First-principles data

Q: What does ωB97M-V/C-PCM//B3LYP-D4 give for aqueous-phase oxidation of the germanium–hydrogen bond of GeH(GeH$_3$)F-H, a cluster representing germanium, by peroxyacetic acid (with 3 extra water molecules treated explicitly, 1 mol L⁻¹ etchant, oxidation via a multistep mechanism) (remark: this method missed its lab check)?
A: The Gibbs energy of the reactant complex relative to the separated reactants (25 °C) is 36.2 kJ/mol, the Gibbs energy of the intermediate relative to the separated reactants (adduct, 25 °C) is 25.2 kJ/mol and the Gibbs energy of the product complex relative to the separated reactants (25 °C) is -351.4 kJ/mol.

Q: What does LC-ωPBE-D3(BJ)/SMD//B3LYP-D4 give for the aqueous oxidation of the Ge-Si bond of GeH(SiH3)(OH)-SiH3 (a cluster model of SiGe) by peracetic acid (3 further explicit waters, etchant at 1 mol/L, multistep oxidation) (remark: this method missed its lab check)?
A: The Gibbs energy of the reactant complex relative to the separated reactants (25 °C) is 17.9 kJ/mol, the Gibbs energy of the first transition state relative to the separated reactants (Si-O forms, 25 °C) is 75.4 kJ/mol, the Gibbs energy of the intermediate relative to the separated reactants (with the bond whole, 25 °C) is 64.8 kJ/mol, the Gibbs energy of the second transition state relative to the separated reactants (Ge-O forms, Ge-Si breaks, O-O breaks and 2 H transfers, 25 °C) is 94.9 kJ/mol and the Gibbs energy of the product complex relative to the separated reactants (25 °C) is -427.5 kJ/mol.